Calculations on monoclinic GaCuSeTe (space group Cc) with TASK yield a hole conductivity effective mass (directional harmonic mean) of 0.260 mₑ.

Calculations on tetragonal SnIn2MgS4 (space group I-42m) with DFT-r2SCAN yield a hole conductivity effective mass (directional harmonic mean) of 0.530 mₑ.

With mBEEF, we obtain for tetragonal ZrRb2ClI4Br (space group I4mm) (remark: doubtful) a hole conductivity effective mass (directional harmonic mean) of 1.054 mₑ.

With HISS, we obtain for ZnCdGa4O8 (space group C2/m) (remark: doubtful) a hole conductivity effective mass (directional harmonic mean) of 1.483 mₑ.

With DFT-HSE06, we obtain for MgSc2ZrN4 (space group I-42m) (remark: doubtful) a hole conductivity effective mass (directional harmonic mean) of 1.810 mₑ.

Calculations on monoclinic AgCu3Rb2Fr2Te4 (space group Cm) with r2SCAN+rVV10 yield a hole conductivity effective mass (directional harmonic mean) of 0.207 mₑ and a mixing energy relative to FrRbAg2Te2 and FrRbCu2Te2 in the P-3m1 structure of 10.69 meV atom⁻¹.

Calculations on cubic VKCl6 (space group F-43m) with EV93 (remark: doubtful) yield a hole conductivity effective mass (directional harmonic mean) of 2.120 mₑ.

With DFT-PBEsol, we obtain for monoclinic Zn2SrCs2Se3S (space group Cm) (remark: doubtful) a hole conductivity effective mass (directional harmonic mean) of 0.657 mₑ.

With vdW-DF-C09, we obtain for rhombohedral ScSbO3 (space group R3m) a hole conductivity effective mass (directional harmonic mean) of 1.671 mₑ.

With rMS-RPBEl, we obtain for In3Al3Sb2As4 (space group P3m1) (remark: doubtful: the gap is so narrow that the bands may be inverted) a hole conductivity effective mass (directional harmonic mean) of 0.112 mₑ.

Calculations on monoclinic Hg2CdMgTe4 (space group Pm) with DFT-r2SCAN yield a hole conductivity effective mass (directional harmonic mean) of 0.184 mₑ.

With DFT-r2SCAN, we obtain for monoclinic Zn4PbS3Se2 (space group C2/m) a hole conductivity effective mass (directional harmonic mean) of 0.341 mₑ.